reaction AlH3(N(CH3)3)* → AlH3* + N(CH3)3* on Al/Ir-terminated IrAl(110) precovered with 15.6 Ir per nm², lateral cell area: 1.02 nm²
functional: harmonic transition-state theory on RPBE//rev-vdW-DF2
remark: a bond is so stretched that an adsorbate may be little more than its pieces; an adsorbed state may be short-lived; it may split as it lands; no saddle, and the path may rise further; may be too fast, as any rise to the separated fragments isn't counted
log₁₀ of the forward rate constant k_f (s⁻¹) at 200 °C: 1.2
log₁₀ of the forward rate constant k_f (s⁻¹) at 300 °C: 3.4
log₁₀ of the forward rate constant k_f (s⁻¹) at 400 °C: 5.0

bond scission HCOOH(a) → COOH(a) + H(a) on Mo(321) with an ethylbenzene adlayer of 1.2 molecules/nm², 1.67 nm² cell, PhEt: ethylbenzene
functional: rev-vdW-DF2
d_TS(C-H), breaking bond: 1.40 Å
magnitude of the imaginary vibrational wavenumber at the saddle point, slab kept rigid: 453 cm⁻¹
net charge on the adsorbate at the saddle point (Bader partitioning): -0.96 e
change in forward activation energy on including zero-point energy: -0.13 eV

amorphous In-Ga-Zn-O (In:Ga:Zn = 3:1:2), In atom (bonded to 6 O; 3.62 Å from the defect) at interstitial H (charge -1; as a hydroxyl; nearest metals Zn at 2.4 Å, Zn at 2.5 Å, Ga at 2.9 Å, Ga at 3.2 Å and In at 3.3 Å)
functional: DFT-r2SCAN
remark: such values missed their lab check, which had only other elements; a learned potential made the glass; it may ionize in a larger cell; metals trap two of the electrons, and in HSE06 such forms are almost never as stable as charge +1; includes a lasting rearrangement of the glass; the sign means little, as η is near 1
C_Q (e²qQ/h) of ¹¹⁵In: 54 MHz
quadrupolar asymmetry: 0.98

the aqueous cleavage of the Ti-O bond of Ti(OH)3-OTi(OH)3 (a cluster model of TiO2) by HO2⁻ (keeping its O-O bond), 3 further explicit waters, etchant at 1 mol/L, a path on which the metal first binds the new group
functional: ωB97M-V/C-PCM//B3LYP-D4
remark: this method missed its lab check; includes the metal's uptake of water; the metal may hold too few waters; forms with a further bridge, which can be much lower, were left out
free energy of the Ti–O bond-forming transition state TS1 relative to the isolated reactants at 25 °C: -49.7 kJ mol⁻¹
relative free energy ΔG of IM1 at 25 °C (bond still intact, new ligand other than water at the metal centre, separated reactants taken as zero): -54.7 kJ mol⁻¹
Gibbs free energy change from the isolated reactants to the second transition state (hydrogen transfer) at 25 °C: -45.0 kJ mol⁻¹

α-cristobalite SiO2(101) with 4.9 single silanols per nm², reaction O-SnMe(NMe2)2* + O3 → O-Sn(NMe2)2(OOOMe)* (oxidant's insertion; following O-H* + SnMe(NMe2)3 → O-SnMe(NMe2)2* + HNMe2; the grafted Sn is bonded to one O of the surface), 1.63 nm² cell
functional: transition-state theory on RPBE//r2SCAN+rVV10
remark: not checked against measurements; a spin crossing wasn't calculated; a structure isn't fully relaxed; its electronic state is in doubt; one determinant describes ozone poorly
log10 r (r in s⁻¹ per free site), from the gas phase at 1 Torr and 100 °C: -9.4
log10 r (r in s⁻¹ per free site), from the gas phase at 1 Torr and 200 °C: -7.1
log10 r (r in s⁻¹ per free site), from the gas phase at 1 Torr and 300 °C: -5.6
log10 r (r in s⁻¹ per free site), from the gas phase at 1 Torr and 400 °C: -4.4

near-interface N vacancy in SiO2/GaN(1-100), GaN side of interface 1, depth 4.4 Å, 4 Ga first neighbours
functional: DFT-HSE06
remark: one site in one model; a metastable level; this method missed its lab check
ε(+3/+2) − E_VBM, GaN: 0.43 eV
(+3/+2) charge transition level below the CBM of GaN: 2.78 eV
E_t − E_v (+3/+2), a-SiO2: 1.32 eV
CTL (+3/+2) depth below the a-SiO2 CBM: 6.15 eV
ε(+2/+1) − E_VBM, GaN: 0.37 eV
(+2/+1) charge transition level below the CBM of GaN: 2.84 eV

m-HfO2, Se_O center, charge +1, spin 1/2, on the O site with 3 Hf at a mean 2.08 Å, about C1 symmetry, nucleus: O with 3 Hf at 2.05 to 2.25 Å, 2.44 Å from the atom with the most spin
functional: r2SCAN on HSE06 geometries
remark: this charge is never the stable one
eQV_zz/h at the ¹⁷O nucleus: -1.87 MHz
∫(ρ↑ − ρ↓) dV over the atom's Voronoi cell: 0.208 electrons

amorphous Nb2O5, reaction Nb-O + CH3OH → Nb-OCH3 + H-O of one molecule with one Nb-O bond, at one 2.15 Å bond picked as typical, with the attacked Nb bonded to 6 O, and the leaving O to 3 Nb at angles of 118° and 131° to the bond, in the product
functional: r2SCAN+rVV10
remark: a learned potential made the glass; other bonds change too; the attacked bond doesn't fully break
distance of the departing oxygen atom from the attacked niobium atom: 2.36 Å
Nb···O separation of the attacked centre and the guest molecule's O: 2.12 Å
O–H distance (O from the molecule, H the transferred atom): 2.32 Å
distance between the leaving O and the transferred H: 0.98 Å

BP (space group F-43m) doped with Te to 1.3×10²¹ cm⁻³ (3.12% substitution of P), non-SOC calculation, ordered array of neutral impurities, host at its undoped r2SCAN lattice constants
functional: DFT-r2SCAN
remark: the same calculation in HSE06 missed its lab check
theoretical change in E_g with doping (host-like valence edge to host-like conduction edge): -0.050 eV

rock-salt MgO, Ti_Mg-Na_Mg complex, charge 0, spin 1/2, about Cs symmetry, nucleus: Ti with 6 O at 1.98 to 2.12 Å, part of the defect and with the most spin
functional: PBEsol on HSE06 geometries
remark: not checked against measurements
C_Q(⁴⁷Ti): 32.2 MHz

otherwise hydrogen-covered silicon (111) face, band of the bend of SiH bonded to three Si (4 modes per cell) beside the reacting site before the step B2H6(g) → BH3* + BH3(g) (at two neighbouring top atoms (bare Si and bare Si)), A_cell = 1.2 nm²
functional: rev-vdW-DF2
remark: not checked against measurements
infrared intensity per cell for polarization perpendicular to the surface: 0.0 km/mol

aqueous Sc-N scission with HCl as the etching species (ScF2(H2O)-NHSc(OH)2(H2O) cluster for ScN), 3 additional explicit water molecules, 1 M preassociated etchant, incoming ligand binds to the metal first
functional: r2SCAN-D4/SMD//B3LYP-D4
remark: this method missed its lab check; the metal has fewer neighbors than in many solids, so may react far more easily than its film; the metal may hold too few waters; ωB97M-V's barriers on metals are below measured ones; forms with a further bridge, which can be much lower, were left out
Gibbs free energy of activation ΔG‡ at 25 °C for the greatest climb from the reactants or any previously reached minimum: 46.7 kJ mol⁻¹
log₁₀(k_TST/s⁻¹) per bond (25 °C, [preassociated etchant] = 1 M): 4.6

bare surface of amorphous InGaZnO4, reaction Si2Cl6 → SiCl3* + SiCl3* (dissociative adsorption; SiCl3 = trichlorosilyl), lateral cell size 1.16 nm²
functional: HSE06-D3(BJ)//r2SCAN+rVV10
remark: not checked against measurements; one patch of a glass that a learned potential made
E_ads before reaction (negative = bound): -2.10 eV
reaction energy relative to the separated reactants: -2.95 eV
ΔE from the isolated reactants to the product at the lowest-energy site found: -3.54 eV

an O vacancy holding one H in amorphous SnO2, Fermi level at the conduction band minimum, against ½O2 and ½H2
functional: DFT-HSE06
remark: a learned potential made the glass; not checked against measurements; some of its traps are shallow in r2SCAN, and may ionise in a larger cell; at some sites another trap is over 1 eV lower
site-to-site standard deviation of the formation energy in charge state -1: 0.86 eV

V_O + NH complex near the a-SiO2/a-InGaZnO4 interface, in the amorphous InGaZnO4, 1.3 Å away from interface 1
functional: DFT-HSE06
remark: one site in one model; a metastable level; the passivant doesn't stay bonded at the defect; the defect moves or rebonds away from this site; an unsure charge correction; this method missed its lab check
E_t − E_v (+6/+5), a-InGaZnO4: 1.57 eV

SnS-type monolayer of Sn2SeTe (Sn and Se above, Sn and Te below), with the ferroelectric distortion removed, cell fully relaxed
functional: r2SCAN+rVV10
remark: not checked against measurements
ΔE vs. the polar structure: 55.07 meV per 4-atom cell

amorphous In-Ga-Zn-O (In:Ga:Zn = 1:2:1), O atom (neighbours Ga at 1.86 Å (which has 5 O), Ga at 1.87 Å (4 O), Zn at 1.92 Å (4 O); 3.73 Å from the defect) at interstitial H (charge -1; as H on metal; nearest metals Zn at 1.6 Å, Ga at 1.9 Å, Ga at 3.0 Å, Ga at 3.1 Å and Ga at 3.2 Å)
functional: LAK ΔSCF on r2SCAN geometries
remark: not checked against measurements; a learned potential made the glass; usually not the lowest form at this charge; without the cell's charged background, about 0.2 eV higher per unit of positive charge
core-electron binding energy shift ΔCEBE of O 1s from the O mean in the defect-free film: -0.51 eV

TaN(100) (cubic, clean, distorted), C atom (bonded to 2 O and C, and to Ta of the surface) of intact adsorbed CF3COOH, areal coverage of 0.65 per square nanometer
functional: r2SCAN ΔSCF on r2SCAN+rVV10 geometries
remark: its lab check passed, but had no case like this; the thin slab distorts; the surface is metastable, as it has a lower form; the slab is probably too thin, so it may be 0.4 eV off
binding energy of the C 1s photoemission line (zero at the Fermi level, calibrated using one measured line): 286.91 eV

(2×1)-reconstructed diamond(100) surface, each dimer carbon bonded to a single H, etch step (*C)2(*CH)CH + CH3(g) → (*C)2(*CH)C• + CH4(g) (CH3• taking H), 1.01 nm² slab model
functional: r2SCAN+rVV10
remark: its k-points omit Γ, so the gap may be too wide
slab HOMO energy vs. vacuum before the reaction step: -4.66 eV
lowest unoccupied level of the slab relative to the vacuum level before reaction: -0.30 eV
position of the slab's highest occupied electronic level after the step and loss of any gaseous product (vacuum level set to zero): -4.33 eV

unmodified AlN (10-10) surface, ordered monolayer of the alcohol C12H26O (R-OH → RO* + H*, R = dodecyl, H* on a surface anion)
functional: BEEF-vdW on rev-vdW-DF2 geometries
remark: this kind of calculation missed its lab check
most stable coverage by energy per molecule (among 2.59, 3.24 and 4.32): 3.24 molecules/nm²

magnesium-doped HfO2 in the polar Pca2_1 phase, Mg on 6.25% of cation sites with compensating V_O on 3.12% of O sites, ε = +2% (biaxial), (111) film, Hf30Mg2O62 SQS supercell, uniform P reversal, oxygen moving across the cation planes via a Pbcm structure
functional: HSE06 on r2SCAN+rVV10 geometries
theoretical VBM–CBM gap (at the transition state): 4.78 eV

gaseous Fe(CO)4(PMe3)⁺, doublet, cation of: tetracarbonyl(trimethylphosphine)iron
functional: ωB97X-D3(BJ)
∠(C–Fe–P)_max: 170 deg

AlP (space group F-43m) doped with Si to 1.5×10²¹ cm⁻³ (6.25% substitution of Al), non-SOC calculation, ordered array of neutral impurities, host at its undoped r2SCAN lattice constants
functional: HSE06 on r2SCAN geometries
remark: not checked against measurements
VBM shift upon doping, with host-core alignment: -0.063 eV
Bloch character retained by the valence band edge: 98 %
percentage contribution of silicon to the valence band maximum (VBM): 0.7 %
change in CBM energy due to doping, with the host atom cores as reference: -0.136 eV
band-unfolding weight of the CBM state: 98 %
silicon character of the conduction band edge: 6.0 %

alpha-Al2O3 in R-3c, C on O's site next to Si on Al's site, charge +1, C1 symmetry, atom: the defect's Si, with 5 O and 1 C as neighbours
functional: DFT-r2SCAN
largest principal self-force constant with all other atoms frozen: 41.1 eV/Å²
middle eigenvalue of the on-site force-constant matrix with all other atoms held fixed: 22.9 eV/Å²
minimum principal value of the onsite force-constant tensor Φ_ii (all other atoms clamped): 20.0 eV/Å²